Computed values

At the PBEsol ΔSCF on r²SCAN+rVV10 geometries level, an N atom (in C2H7HfNO; bonded to 2 C and Hf, and to Hf of the surface) of the adsorbed product of the step (O)2Hf(NMe2)2* + H2O → (O)2Hf(NMe2)(OH)* + HNMe2 (earlier: Hf(NMe2)4 binds at O-H and loses NMe2 as HNMe2, then the grafted group loses NMe2 as HNMe2 to another O-H) on hydroxylated monoclinic HfO2(-111) surface (2.3 terminal OH/nm², 2.3 bridging OH/nm²) (adsorbate coverage of 0.76 per nm²) (remark: not checked against measurements; the product may have lower forms) shows a core-level N 1s binding-energy shift (relative to N bonded to 2 C and Hf in gaseous Hf(NMe2)4) of 0.27 eV.